First-principles data

Calculations on BaC6 (space group P6_3/mmc, No. 194) with r²SCAN yield an incompressibility of 147 GPa.
With r²SCAN, we obtain for AuCsSn15Te15 (space group P1, No. 1) an incompressibility of 21 GPa.
With PBEsol, we obtain for Co2YZr (space group Amm2, No. 38) an incompressibility of 99 GPa.
Calculations on Cu5F2Li2Na3O6 (space group P2_1/m, No. 11) with r²SCAN yield an incompressibility of 51 GPa.